Calculated properties

Crystal & Space group & Theory & Density [g/cm³] & Energy above competing phases [meV/atom] & Cohesive energy [eV/atom] \\
\hline
AuSi$_{2}$P$_{3}$ & Cc & r²SCAN & 5.02 & 23 & 3.99 \\